Simulation summary

Q: What does TM give for Si7C3Ge4 in No. 8?
A: The DOS within ~0.4 eV of E_F is 0.092 states/eV per atom.

Q: What does vdW-DF-C09 give for Ba3Ru2ZnO9 in No. 164?
A: The DOS within ~0.4 eV of E_F is 0.620 states/eV per atom.

Q: What does DFT-r2SCAN give for chlorine at the oxygen position (Cl_O) (next to 2 Ir) in Y2Ir2O7 in No. 227 (1 out of 28)?
A: The DOS within ~0.4 eV of E_F is 0.408 states/eV per atom.

Q: What does SOGGA give for Ni5AgIn9 in No. 157?
A: The DOS within ~0.4 eV of E_F is 0.321 states/eV per atom.

Task: estimate the rSCAN result for antimony at the germanium position (Sb_Ge) (site 2 of 3) in Nb2W2Ge3Si5 in No. 25 (1 out of 6).
Answer: DOS within ~0.4 eV of E_F 0.260 states/eV per atom

Task: estimate the DFT-HSE06 result for hafnium at the titanium position (Hf_Ti) (site 1 of 3) in Ti4Ni3 in No. 148 (1 out of 16).
Answer: DOS within ~0.4 eV of E_F 0.721 states/eV per atom

Q: What does DFT-PBEsol give for AuCu3In in No. 15?
A: The DOS within ~0.4 eV of E_F is 0.277 states/eV per atom.

Task: estimate the DFT (LDA) result for ZrMnFeP2 in I-4m2.
Answer: DOS within ~0.4 eV of E_F 0.643 states/eV per atom